The reaction O-Mg(C5H5)* + H2O2 → O-Mg(OOH)* + CpH (co-reactant's ligand exchange; following O-H* + MgCp2 → O-Mg(C5H5)* + CpH; the grafted Mg is bonded to one O and one OH of the surface) on (101)-oriented alpha-cristobalite SiO2 with a silanol number of 4.9 OH/nm2 (all single silanols) (simulation box cross-sectional area: 1.63 nm2) was studied in HSE06-D3(BJ)//r2SCAN+rVV10 with a ωB97M-V cluster correction (remark: not checked against measurements), where its adsorption energy E_ads of the reactant (negative = exothermic) equals -0.84 eV, its reaction energy after byproduct desorption, relative to the separated reactants equals -0.24 eV, its relative energy of the adsorbed product state before desorption (separated reactants = 0) equals -0.96 eV and its E_des of the gas-phase product equals 0.73 eV.